compound; case; method; remark; ⁶⁷Zn quadrupolar coupling constant C_Q [MHz]; electric-field-gradient (EFG) asymmetry η
amorphous InGaZnO4 of low density (5.24 g/cm³); "Zn atom (with a share of the trapped electrons; neighbours O at 1.99, 2.03 and 2.12 Å; nearest metal Ga at 2.46 Å; 4.63 Å from the defect) at interstitial H (charge -1; as a hydroxyl; nearest metals In at 2.6 Å, In at 2.6 Å, Ga at 2.7 Å, Ga at 2.8 Å and In at 2.8 Å)"; LAK on r2SCAN geometries; "such values missed their lab check; a learned potential made the glass; metals trap two of the electrons, and in HSE06 such forms are almost never as stable as charge +1"; 22.0; 0.33